Compound & Symmetry & Case & Method & Theoretical energy band gap [eV] \\
\hline
HgZn$_{3}$S$_{4}$ & P3m1 & (0001) biaxial strain, ε$_{∥}$ = +1.5%, ε$_{⊥}$ = 0 & LDA & 0.68 \\
Ge$_{2}$PdNiSi$_{4}$ & Pm & - & PBE & 0.00 \\
KNaPdH$_{4}$ & I$\bar{4}$m2 & - & PBE & 2.31 \\
BaSr$_{2}$Hf$_{3}$O$_{9}$ & P$\bar{3}$m1 & - & LAK & 4.53 \\